Simulation summary

Within LDA on r2SCAN+rVV10 geometries, a free-standing (001) film of 4 cation layers cut from polar orthorhombic (Pca21) ZrO2 (polar axis c, with 2 H2O taken up on each face and 1 × (H⁺ taken off on the positive face and H⁺ added on the negative face) per 27 Å² cell) (remark: not checked against measurements; rough, as the bare film leaves this phase) is found to have a H2O adsorption energy per cell relative to the bare film (negative = favorable) of -7.740 eV.